formula & symmetry & theory & result \\
\hline
Ac$_{3}$Cl$_{3}$N$_{2}$ & Cmcm & r²SCAN+rVV10 & mean Bader charge on actinium atoms 2.04 e; mean Bader charge on nitrogen atoms -1.83 e; mean Bader charge on chlorine atoms -0.82 e \\
CFeMn$_{2}$Ta & P4/mmm & r²SCAN & mean Bader charge on tantalum atoms 1.04 e; mean Bader charge on manganese atoms 0.19 e; mean Bader charge on iron atoms 0.06 e; mean Bader charge on carbon atoms -1.48 e \\